tetragonal Cs2NbCl4I2 in I4/mmm by r2SCAN => V/N 35.9 Å^3/atom
tetragonal LuCoNiAs2 in P4/nmm by r2SCAN => V/N 15.2 Å^3/atom